DFT results

Calculations on the gas-phase ligand exchange TaH3Cp2 + Zn(C2H5)2 → TaH2(C2H5)Cp2 + ZnH(C2H5) with PBE0-D3(BJ)//ωB97X-D3(BJ) (remark: not checked against measurements; part of the path wasn't followed, so the barrier may be higher) yield a transition-state enthalpy at 298 K (relative to the separated reactants, singlet path) of 84.2 kJ/mol. Calculations on the gas-phase oxidative addition Rh(hfac)(CO) + HCl → RhH(hfac)Cl(CO) (hfac: hexafluoroacetylacetonate) with r2SCAN-D4//ωB97X-D3(BJ) (remark: the same calculation in ωB97M-V missed its lab check on activation energies) yield a transition-state enthalpy at 298 K (relative to the separated reactants, singlet path, step 1 of 2) of -88.9 kJ/mol. With r2SCAN-D4//ωB97X-D3(BJ), we obtain for the gas-phase ligand exchange Pt(acac)2 + Al(CH3)2Cl → Pt(acac)Cl + Al(acac)(CH3)2 (acac: acetylacetonate) (remark: not checked against measurements) a transition-state enthalpy at 298 K (relative to the separated reactants, singlet path, step 2 of 2) of -80.9 kJ/mol. With r2SCAN-D4//ωB97X-D3(BJ) (ωB97X-V for some structures), we obtain for the gas-phase ligand-exchange reaction Mo(N(CH3)2)4 + Si2H6 → MoH(N(CH3)2)3 + CH3N(CH3)SiH2SiH3 (remark: not checked against measurements) a transition-state enthalpy at 298 K (relative to the separated reactants, triplet path, step 2 of 2) of 31.8 kJ/mol. With r2SCAN-D4//ωB97X-D3(BJ), we obtain for the addition reaction Rh(acac)(g) + H2S(g) → RhH(acac)(SH)(g) (acac: acetylacetonate) (remark: the same calculation in ωB97M-V missed its lab check on activation energies; a ground state's spin is unsure; part of the path wasn't followed, so the barrier may be higher) a transition-state enthalpy at 298 K (relative to the separated reactants, triplet path) of -127.6 kJ/mol. Calculations on the metathesis reaction IrH3F3 + SiH4 → IrH4F2 + SiH3F in the gas phase with r2SCAN-D4//ωB97X-D3(BJ) (remark: not checked against measurements; DFT didn't confirm the whole path; a species has a lower, rearranged form; strong spin-orbit coupling is left out; a species is a high-lying quartet, not what would really form) yield a transition-state enthalpy at 298 K (relative to the separated reactants, quartet path, step 1 of 2) of -26.7 kJ/mol. With ωB97M-V//ωB97X-D3(BJ), we obtain for the gas-phase insertion reaction of GeH2 with NbF5 giving Nb(GeH2F)F4 (remark: this method missed its lab check on activation energies) a transition-state enthalpy at 298 K (relative to the separated reactants, singlet path, step 2 of 2) of -64.7 kJ/mol. Calculations on the gas-phase ligand exchange Co(acac)2 + BCl3 → Co(acac)Cl + BCl2OC(CH3)(CHC(CH3)(O)) (acac: acetylacetonate) with r2SCAN-D4//ωB97X-D3(BJ) (remark: not checked against measurements) yield a transition-state enthalpy at 298 K (relative to the separated reactants, quartet path, step 2 of 2) of -26.1 kJ/mol. Calculations on TaBr5 + Al(N(CH3)2)3 → Ta(N(CH3)2)Br4 + Al(N(CH3)2)2Br (ligand exchange, gas phase) with PW6B95-D3(BJ)//ωB97X-D3(BJ) (remark: not checked against measurements) yield a transition-state enthalpy at 298 K (relative to the separated reactants, singlet path, step 2 of 2) of -113.1 kJ/mol. With PW6B95-D3(BJ)//ωB97X-D3(BJ), we obtain for the gas-phase oxidative addition RhCp + H2S → RhHCp(SH) (remark: the same calculation in ωB97M-V missed its lab check on activation energies; part of the path wasn't followed, so the barrier may be higher) a transition-state enthalpy at 298 K (relative to the separated reactants, triplet path) of -90.1 kJ/mol. With r2SCAN-D4//ωB97X-D3(BJ), we obtain for the metathesis reaction ReF6 + TiCl4 → ReClF5 + TiCl3F in the gas phase (remark: not checked against measurements; strong spin-orbit coupling is left out) a transition-state enthalpy at 298 K (relative to the separated reactants, doublet path, step 1 of 2) of 51.8 kJ/mol. Calculations on the gas-phase ligand exchange RhCl3 + Ga(CH3)3 → Rh(CH3)Cl2 + Ga(CH3)2Cl with PW6B95-D3(BJ)//ωB97X-D3(BJ) (remark: not checked against measurements; a ground state's spin is unsure) yield a transition-state enthalpy at 298 K (relative to the separated reactants, singlet path, step 2 of 2) of -113.8 kJ/mol. Calculations on the gas-phase ligand exchange Ni(CH2CHCH2)Cp + Al(C2H5)3 → Ni(C2H5)Cp + Al(CH2CHCH2)(C2H5)2 with ωB97M-V//ωB97X-D3(BJ) (remark: not checked against measurements; spin-contaminated) yield a transition-state enthalpy at 298 K (relative to the separated reactants, singlet path, step 2 of 2) of 74.3 kJ/mol. Calculations on the metathesis reaction Nb(CH3)3Cl2 + Zn(C2H5)2 → Nb(C2H5)(CH3)3Cl + Zn(C2H5)Cl in the gas phase with ωB97M-V//ωB97X-D3(BJ) (remark: not checked against measurements; DFT didn't confirm the whole path; a lower saddle may exist; part of the path wasn't followed, so the barrier may be higher) yield a transition-state enthalpy at 298 K (relative to the separated reactants, singlet path) of 15.9 kJ/mol. Calculations on the gas-phase ligand exchange Sc(Me-amd)Cp2 + SiH2Cl2 → ScCp2Cl + SiH2ClN(C(CH3)(NCH3))(CH3) (Me-amd: N,N'-dimethylacetamidinate) with PBE0-D3(BJ)//ωB97X-D3(BJ) (remark: not checked against measurements) yield a transition-state enthalpy at 298 K (relative to the separated reactants, singlet path, step 2 of 2) of 8.3 kJ/mol. Calculations on the gas-phase ligand exchange Rh(C2H4)2(acac) + AlCl3 → Rh(C2H4)2Cl + Al(acac)Cl2 (acac: acetylacetonate) with r2SCAN-D4//ωB97X-D3(BJ) (remark: not checked against measurements) yield a transition-state enthalpy at 298 K (relative to the separated reactants, singlet path, step 2 of 2) of -135.3 kJ/mol. Calculations on the gas-phase protolysis Pt(CH3)2(cod) + PH3 → Pt(CH3)(PH2)(cod) + CH4 (cod: 1,5-cyclooctadiene) with PBE0-D3(BJ)//ωB97X-D3(BJ) (remark: the same calculation in ωB97M-V missed its lab check on activation energies) yield a transition-state enthalpy at 298 K (relative to the separated reactants, singlet path, step 1 of 2) of 76.7 kJ/mol. With r2SCAN-D4//ωB97X-D3(BJ), we obtain for the gas-phase ligand exchange Ir(acac)(cod) + AlCl3 → Ir(cod)Cl + Al(acac)Cl2 (acac: acetylacetonate, cod: 1,5-cyclooctadiene) (remark: not checked against measurements; a lower saddle may exist) a transition-state enthalpy at 298 K (relative to the separated reactants, singlet path, step 2 of 2) of -129.9 kJ/mol. With PW6B95-D3(BJ)//ωB97X-D3(BJ), we obtain for the metathesis reaction WO(CH3)Cl3 + Al(CH3)3 → WO(CH3)2Cl2 + Al(CH3)2Cl in the gas phase (remark: not checked against measurements; DFT didn't confirm the whole path) a transition-state enthalpy at 298 K (relative to the separated reactants, singlet path, step 2 of 2) of -36.2 kJ/mol. With PBE0-D3(BJ)//ωB97X-D3(BJ), we obtain for the gas-phase insertion MoHCp(CO)3 + SiH2 → Mo(SiH3)Cp(CO)3 (remark: the same calculation in ωB97M-V missed its lab check on activation energies; a lower saddle may exist; one step's saddle wasn't found in DFT) a transition-state enthalpy at 298 K (relative to the separated reactants, singlet path, step 2 of 2) of -92.1 kJ/mol. With ωB97M-V//ωB97X-D3(BJ), we obtain for the protolytic elimination of HF from IrF6 + CH3SH to form Ir(CH3S)F5 in the gas phase (remark: this method missed its lab check on activation energies; one step's saddle wasn't found in DFT; strong spin-orbit coupling is left out) a transition-state enthalpy at 298 K (relative to the separated reactants, quartet path, step 2 of 2) of 3.1 kJ/mol. Calculations on the gas-phase oxidative addition W(CO)5 + HBr → WHBr(CO)5 with PW6B95-D3(BJ)//ωB97X-D3(BJ) (remark: the same calculation in ωB97M-V missed its lab check on activation energies; part of the path wasn't followed, so the barrier may be higher) yield a transition-state enthalpy at 298 K (relative to the separated reactants, singlet path, step 2 of 2) of -53.3 kJ/mol. With r2SCAN-D4//ωB97X-D3(BJ), we obtain for the protolytic elimination of HCl from MoO(NH2)2Cl2 + NH3 to form MoO(NH2)3Cl in the gas phase (remark: the same calculation in ωB97M-V missed its lab check on activation energies; a lower saddle may exist) a transition-state enthalpy at 298 K (relative to the separated reactants, singlet path, step 1 of 2) of 36.5 kJ/mol. With PBE0-D3(BJ)//ωB97X-D3(BJ) (ωB97X-V for some structures), we obtain for the gas-phase ligand exchange Mo((CH3)3CN)2(N(CH3)2)2 + AlH3 → MoH((CH3)3CN)2(N(CH3)2) + AlH2(N(CH3)2) (remark: not checked against measurements) a transition-state enthalpy at 298 K (relative to the separated reactants, singlet path, step 2 of 2) of -115.6 kJ/mol.